{"formula": "wolframite-type FeVO4", "sg": "P2/c", "xc": "derived from displacements and Berry phases for the dielectric response (r2SCAN+U)", "lowest polar phonon frequency [cm^-1]": 180}
{"formula": "rhombohedral C2 Y3", "sg": "R-3m", "xc": "r2SCAN meta-GGA", "atomic volume [Å³ per atom]": 22}
{"formula": "La4Cu2O9", "sg": "Pbcn", "xc": "r2SCAN+U", "shear modulus [GPa]": 47, "modulus of elasticity [GPa]": 125}
{"formula": "K6LiCoTa4O12F6", "sg": "P-3m1", "xc": "HSE06 hybrid DFT", "calculated band gap [eV]": 4.2}
{"formula": "(11-1)-oriented monoclinic Fe1 Mn1 Si2 surface", "sg": "P2₁", "xc": "r2SCAN meta-GGA", "specific surface energy [J/m^2]": 2.0}
{"formula": "orthorhombic C2 Ga1 N4 Na1", "sg": "Pnma", "xc": "r2SCAN+rVV10", "calculated density [g/cm3]": 2.83, "energy relative to the most stable decomposition products [meV atom⁻¹]": 67, "E_coh per atom [eV/atom]": 5.16}
{"formula": "rhombohedral Ga1 In3 O6", "sg": "R-3", "xc": "full matrix elements in PBEsol, on HSE06's bands", "mobility of electrons from a full-matrix-element calculation [cm²/(V s)]": 470}
{"formula": "(10-11)-oriented rhombohedral aluminum perrhenate surface", "sg": "R3", "xc": "r2SCAN meta-GGA", "remark": "may be polar", "specific surface energy [J/m^2]": 0.3}